Calculated properties

Crystal; Space group; Case; Method; Defect formation energy [eV]
CrAsSe; Pca2₁, no. 29; neutral Cr antisite on the Se site (Cr_Se), relative to the pure elements, supercell of 24 atoms; PET-OMat-S (machine-learned potential); 3.91
TaMo3Ge4Si4; Pm; neutral Si vacancy (next to 2 Ge, 2 Mo, 2 Si and 2 Ta), 24-atom cell, from the pure elements; PBEsol; 3.14